Computed values

| Crystal | Space group | Case | Theory | Cutoff frequency for 50% of the phonon heat transport in 100 nm grains [cm⁻¹] | Cutoff frequency for 90% of the phonon heat transport in 100 nm grains [cm⁻¹] |
|---|---|---|---|---|---|
| SrGa₂P₂ | P6₃/mmc, No. 194 | at a temperature of 300 K | DFT (r2SCAN) | 90 | 152 |
| Ce₃BeCrS₇ | P6₃, No. 173 | at a temperature of 600 K | DFT (r2SCAN) | 42 | 167 |